β-trisilicon tetranitride (P63/m), pair made of a hafnium atom occupying a silicon lattice site and an oxygen atom occupying a nitrogen lattice site (Hf_Si–O_N), charge state +1, at the N site with 3 Si neighbors at 1.73 Å
functional: r2SCAN
remark: such values missed their lab check
initial-state Si 2p BE shift vs. pristine bulk (one atom, 2.3 Å from defect center): 1.30 eV
initial-state Si 2p BE shift vs. pristine bulk (one atom, 2.4 Å from defect center): 1.08 eV
initial-state N 1s BE shift vs. pristine bulk (one atom, 2.4 Å from defect center): 0.26 eV
initial-state N 1s BE shift vs. pristine bulk (one atom, 2.5 Å from defect center): 1.44 eV
mean initial-state N 1s binding energy shift of 2 atoms at 2.6 Å from the defect centre, relative to the pristine crystal: -0.01 eV
mean initial-state N 1s binding energy shift of 2 atoms at 2.9 Å from the defect centre, relative to the pristine crystal: 0.80 eV

4H-carborundum, pair made of a beryllium atom occupying a silicon lattice site and a nitrogen atom occupying a carbon lattice site (Be_Si–N_C), 4H phase, q = -1, Si and C lattice sites with 4 Si–C distances of 1.89–1.90 Å and 4 C–Si distances of 1.88–1.90 Å, respectively
functional: r2SCAN
remark: such values missed their lab check; the frozen core may make Si's shifts 10 to 20% too large
mean initial-state Si 2p binding energy shift of 3 atoms at 2.3 Å from the defect centre, relative to the pristine crystal: 0.13 eV
mean initial-state Si 2p binding energy shift of 6 atoms at 3.2 Å from the defect centre, relative to the pristine crystal: -0.59 eV
mean initial-state Si 2p binding energy shift of 3 atoms at 3.9 Å from the defect centre, relative to the pristine crystal: -0.58 eV